Calculated properties

binary-encounter-Bethe (BEB) theory on G0W0 levels//ωB97X-D3(BJ) gives gaseous BMe3(OH2) (name: aquatrimethylboron) (remark: not checked against measurements) an electron energy at the ionization cross section maximum of 73 eV. binary-encounter-Bethe (BEB) theory on Hartree-Fock orbitals with an ωB97M-V threshold gives gaseous TeCl(OtBu) (name: (tert-butoxo)chlorotellurium) (remark: not checked against measurements) an electron energy at the ionization cross section maximum of 72 eV. binary-encounter-Bethe (BEB) theory on Hartree-Fock orbitals with an ωB97M-V threshold predicts that gaseous Sn(OEt)4 (name: tetraethoxotin) (remark: not checked against measurements) has an electron energy at the ionization cross section maximum of 82 eV. binary-encounter-Bethe (BEB) theory on G0W0 levels//ωB97X-D3(BJ) predicts that gaseous AlCl2(NSi2H6) (name: dichloro(disilylamido)aluminium) (remark: not checked against measurements) has an electron energy at the ionization cross section maximum of 66 eV.